First-principles data

With PBEsol+DMFT at 600 K, we obtain for Fe4ZrN5 (space group No. 82) (double counting: following, kelvin: 600) a magnetic-ion character at the poorer band edge in DMFT, set to 0 if gapless or if a wide band determines the gap of 0.0 %. Calculations on Li6Mn2O5 (space group No. 71) (double counting: following, kelvin: 600) with PBEsol+DMFT at 600 K yield a magnetic-ion character at the poorer band edge in DMFT, set to 0 if gapless or if a wide band determines the gap of 0.0 %. With PBEsol+DMFT at 600 K with a fixed double counting, we obtain for Mn2Ir2Al (space group I4/mmm) (double counting: fixed, kelvin: 600) a magnetic-ion character at the poorer band edge in DMFT, set to 0 if gapless or if a wide band determines the gap of 0.0 %. Calculations on KCo2In9 (space group P6/mmm) (double counting: fixed, kelvin: 600) with PBEsol+DMFT at 600 K with a fixed double counting yield a magnetic-ion character at the poorer band edge in DMFT, set to 0 if gapless or if a wide band determines the gap of 0.0 %.